Calculated properties

According to SevenNet-0 (machine-learned potential), FeNi2 in I4/mmm has a lowest zone-center optical phonon frequency (negative if imaginary) of 149.3 1/cm. According to optB86b-vdW, SnO in #31 (biaxially strained by +1.2% in the (010) plane) has a lowest zone-center optical phonon frequency (negative if imaginary) of 97.13 1/cm. At the AM05 level, ordered CdSe0.5Te0.5 in #160 shows a lowest zone-center optical phonon frequency (negative if imaginary) of 29.13 1/cm. According to SevenNet-l3i5 (machine-learned potential), ordered MoGe0.5Sn0.5 in #156 has a lowest zone-center optical phonon frequency (negative if imaginary) of 107.0 1/cm. According to DFT-PBEsol, Pb2SSe in P4/mmm (+2% uniaxial strain along [001], other dimensions held) has a lowest zone-center optical phonon frequency (negative if imaginary) of -50.42 1/cm. According to Tersoff (force field), zinc-blende Si0.5Ge0.5 (under uniaxial strain of +1% in the [111] direction) has a lowest zone-center optical phonon frequency (negative if imaginary) of 438.4 1/cm. According to PET-OMAD-S+D3(BJ) (machine-learned potential), InGa4As2Sb3 in #119 has a lowest zone-center optical phonon frequency (negative if imaginary) of 29.82 1/cm. According to PET-OMat-S (machine-learned potential), InAlN2 in P4/mmm has a lowest zone-center optical phonon frequency (negative if imaginary) of -177.5 1/cm.